DFT results

RPBE//r²SCAN+rVV10 gives the reaction O-H* + MoO2Cl2 → O-MoO2Cl* + HCl (first ligand exchange) on hydroxylated monoclinic HfO2(-111), with 2.3 terminal OH, 2.3 bridging OH and 2.3 H2O per nm² (1.31 nm² cell) (remark: not checked against measurements; other bonds change too) an E_rxn (non-interacting reactants to non-interacting products) of -0.12 eV, a pre-desorption reaction energy E_rxn (vs. separated reactants) of -0.13 eV and an energy cost of releasing the product molecule from the surface into the gas phase of 0.01 eV.
rev-vdW-DF2 predicts that the reaction Mo(CH3NCH2)* → Mo* + CH3NCH2* on Si-terminated Mo3Si(110) precovered with 17.7 Si per nm² (1.35 nm² cell) (remark: this method puts whole depositions too far uphill; the surface itself rearranges; an adsorbed state may be short-lived; the search may have missed a lower arrangement of the layer) has a reaction energy with each species adsorbed separately of 0.07 eV.
optB88-vdW//rev-vdW-DF2 predicts that the formation of Mo(C6H6)* and C6H6* from Mo(C6H6)2* on (10-11)-oriented hexagonal MoSi2 with a terminating Si layer (remark: this method puts whole depositions too far uphill) has a reaction energy with each species adsorbed separately of -2.12 eV.
r²SCAN+rVV10//rev-vdW-DF2 predicts that the reaction vtms* → Si(CH3)3* + CH2CH* on Al/Cu-terminated θ-CuAl2(101) (vtms: vinyltrimethylsilane, SiC5H12) (remark: not checked against measurements) has a reaction energy with each species adsorbed separately of -0.11 eV.
RPBE//rev-vdW-DF2 gives the reaction Rh(MeCp)* + O* → Rh(cyclo[C(CH2)CHCHCHCH])* + OH* on Rh(100) (remark: this method puts whole depositions too far uphill; a ligand is bound by another atom than usual; an adsorbate's ring lies on the surface, and has nearly left its metal) a reaction energy with each species adsorbed separately of -0.55 eV.
optB88-vdW//rev-vdW-DF2 gives the reaction Al(N(CH3)2)(acac)* → Al(N(CH3)2)* + acac* on Al-terminated Ni2Al3(10-11) (acac: acetylacetonate) (remark: this method puts whole depositions too far uphill) a reaction energy with each species adsorbed separately of 0.22 eV.
RPBE//rev-vdW-DF2 gives the decomposition of NH3* to NH2* + H* over Al/Co-terminated CoAl(110) in the presence of coadsorbed Al(CH3) (6.6 nm⁻²) (slab cell with a surface area of 0.91 nm²) (remark: not checked against measurements; the layer rearranges into a higher form than its reference, and a lower one may exist) a reaction energy with each species adsorbed separately of 0.24 eV.
optB88-vdW//rev-vdW-DF2 gives MoOI2* → MoOI* + I* on the Si-terminated Mo5Si3(110) surface (remark: this method puts whole depositions too far uphill) a reaction energy with each species adsorbed separately of -0.17 eV.